First-principles data

reaction AlCpCl2* → AlCpCl* + Cl* on Al/Ni-terminated NiAl(110)
functional: harmonic transition-state theory on rev-vdW-DF2
remark: this method missed its lab check on barriers
log10 k_f(200 °C) in s⁻¹: 9.3
log10 k_f(300 °C) in s⁻¹: 10.0
log10 k_f(400 °C) in s⁻¹: 10.4
log10 of the site-normalized backward rate constant in s⁻¹ at unit coverages, 300 °C: 11.7
reactive sticking coefficient at 300 °C (log10): 0.0